{"formula": "short-circuited TiN(111)/Hf0.5Zr0.5O2(001)/TiN(111) capacitor with a polar Pca2_1 film and Ti-terminated electrodes", "case": "abrupt-interface monodomain model, ordered alloy 8 cation planes thick, TiN (rock salt) epitaxially strained to the film, P vs. cubic fluorite, added H coverage of 1/2 per outermost cation at the upper interface, P toward the upper interface", "xc": "r2SCAN+rVV10", "remark": "the same calculation in HSE06 missed its lab check", "n-type Schottky barrier with polarisation pointing away from the interface [eV]": 1.01, "electron Schottky barrier height with polarization pointing toward the interface [eV]": 1.47, "hole Schottky barrier height with polarization pointing away from the interface [eV]": 3.62, "φ_Bp at the interface where P points from the film into the electrode [eV]": 3.15}
{"formula": "short-circuited bottom SrRuO3(001) (SrO-terminated) / tetragonal P4mm PbTiO3(001) / top SrMoO3(001) (SrO-terminated) capacitor", "case": "17 cation planes thick, ending in TiO2, cubic perovskite SrRuO3 and cubic perovskite SrMoO3 strained to fit the film, abrupt single-domain model, polarized away from the top interface, reached by spontaneous reversal from the opposite polarity", "xc": "PBEsol on r2SCAN+rVV10 geometries", "remark": "the same calculation in HSE06 missed its lab check; carriers spilled into the film in r2SCAN+rVV10, so barriers and fields reflect a pinned band edge, not the interface", "n-type Schottky barrier with polarisation pointing away from the interface [eV]": 0.59, "electron Schottky barrier height with polarization pointing toward the interface [eV]": -0.31, "hole Schottky barrier height with polarization pointing away from the interface [eV]": 1.04, "φ_Bp at the interface where P points from the film into the electrode [eV]": 1.94}